{"formula": "HBr on Ge(110) whose top Ge atoms each carry one H", "case": "undissociated, 0.74 molecules/nm²", "xc": "r²SCAN+rVV10", "nearest nonbonded approach of adsorbate H to surface H [angstrom]": 1.77, "maximum adsorption-induced Br–H bond length change [angstrom]": 0.014}
{"formula": "CHF3 on GaN(0001) with the top Ga atoms 75% NH2- and 25% NH3-covered", "case": "undissociated, 0.95 molecules/nm²", "xc": "r²SCAN+rVV10", "remark": "the slab has an unscreened polarization field", "nearest nonbonded approach of adsorbate H to surface H [angstrom]": 2.22, "maximum adsorption-induced C–F bond length change [angstrom]": 0.007, "maximum adsorption-induced C–H bond length change [angstrom]": 0.001}